SrAl2O4 [P63]; DFT-r2SCAN (remark: signs depend on the cell's orientation); second-harmonic coefficient (d33) -0.13 pm/V; second-harmonic coefficient (d31) 0.02 pm/V
Sr3Sb2 [P-3m1]; r²SCAN+rVV10; formation energy -1.23 eV per atom
CmHCl2 [R3m], at 300 K; r²SCAN+rVV10; lattice thermal conductivity (a) 13 W/(m K); lattice thermal conductivity (b) 13 W/(m K); lattice thermal conductivity (c) 1.2 W/(m K)
SmPd2Ge2 [I4/mmm]; DFT-r2SCAN; rms displacement at 298 K (Sm, c) 0.092 Å; rms displacement at 298 K (Sm, perpendicular to c) 0.084 Å; rms displacement at 298 K (Pd, c) 0.098 Å; rms displacement at 298 K (Pd, perpendicular to c) 0.100 Å; rms displacement at 298 K (Ge, c) 0.088 Å; rms displacement at 298 K (Ge, perpendicular to c) 0.092 Å
SrCaO2 [I41/amd], electrons; HSE06 + SOC; highest power factor over relaxation time (300 K) 10 ×10¹⁰ W/(m K² s); highest power factor over relaxation time (600 K) 31 ×10¹⁰ W/(m K² s); highest power factor over relaxation time (900 K) 55 ×10¹⁰ W/(m K² s)
SnCaS2F [P4/nmm, #129]; r²SCAN+rVV10; mean on site force constant (Ca) 115 N/m; mean on site force constant (Sn) 120 N/m; mean on site force constant (S) 84 N/m; mean on site force constant (F) 100 N/m
MnCo2Se4 [C2/m, #12], for T = 600 K; DFT-r2SCAN; frequency below which heat is carried (50%) 66 cm-1; frequency below which heat is carried (90%) 139 cm-1
GaPdSc [Pnma, #62]; DFT-r2SCAN; phonon energy below which half of the resistivity at 77 K lies 5.6 meV